HSE06+D3(BJ) gives V_S near the a-HfO2/1L-WS2 interface (1.5 Å into the monolayer WS2 from interface 1) (remark: one site in one model; this method missed its lab check) a trap level E_t(0/-1) measured from E_V of the WS2 monolayer of 1.53 eV.